First-principles data

- adsorbed layer of atomic nitrogen on the Si-terminated NbSi$_{2}$(10-12) surface, 4.9 N atoms per nm²: rev-vdW-DF2 (remark: this method missed its lab check on pure metals) average N adsorption energy referenced to gaseous NH$_{3}$ less 3/2 H$_{2}$, negative if exothermic -0.25 eV